Calculated properties

crystal; space group; functional; result
IrLaP2; R-3m, no. 166; DFT (r2SCAN); "interband ε2 (3 eV) 16; interband ε2 (5 eV) 11"
AlCLa2Y; P4/mmm, no. 123; DFT (r2SCAN); "interband ε2 (0.5 eV) 30; interband ε2 (0.75 eV) 25; interband ε2 (1 eV) 22; interband ε2 (1.25 eV) 22; interband ε2 (1.5 eV) 22; interband ε2 (2 eV) 20"
Y6Pd5Cu; Cmmm; DFT (r2SCAN); "interband ε2 (0.5 eV) 28; interband ε2 (0.75 eV) 9.6; interband ε2 (1 eV) 6.5; interband ε2 (1.25 eV) 8.2; interband ε2 (1.5 eV) 10; interband ε2 (2 eV) 8.4"
AsNi6Te2; I4mm, no. 107; DFT (r2SCAN); "interband ε2 (3 eV) 9.5; interband ε2 (5 eV) 7.2"
Al2Pt8Zr; Immm, no. 71; DFT (r2SCAN); "interband ε2 (0.5 eV) 72; interband ε2 (0.75 eV) 39; interband ε2 (1 eV) 30; interband ε2 (1.25 eV) 29; interband ε2 (1.5 eV) 31; interband ε2 (2 eV) 25"
ordered Hf0.5Ti0.5Si; Pmn2_1, no. 31; DFT (r2SCAN); "interband ε2 (0.5 eV) 71; interband ε2 (0.75 eV) 47; interband ε2 (1 eV) 38; interband ε2 (1.25 eV) 31; interband ε2 (1.5 eV) 26; interband ε2 (2 eV) 18"
Pr3Zn11; Immm, no. 71; DFT (r2SCAN); "interband ε2 (0.5 eV) 79; interband ε2 (0.75 eV) 51; interband ε2 (1 eV) 44; interband ε2 (1.25 eV) 35; interband ε2 (1.5 eV) 31; interband ε2 (2 eV) 22"
In2Zr; Pnma, no. 62; DFT (r2SCAN); "interband ε2 (3 eV) 19; interband ε2 (5 eV) 11"